DFT results

Within DFT (r2SCAN), orthorhombic PbSi₅C₆ [No. 21] is found to have a CBM effective mass of 0.37 m0.

orthorhombic Ba₂Bi₂O₅ [No. 46] was studied in DFT (r2SCAN), where its volume per atom equals 20 Å³ per atom.